First-principles data

Compound	Symmetry	System	Functional	Result
Nb2CN	P4/mmm	-	PET-OMat-S (machine-learned potential)	lowest zone-center optical phonon frequency (negative if imaginary) -94.96 1/cm
tetragonal Cs₂BrI	P4/mmm	(001) in-plane biaxial strain of -1%	DFT-PBE	lowest zone-center optical phonon frequency (negative if imaginary) 31.59 1/cm; average high-frequency dielectric constant 3.120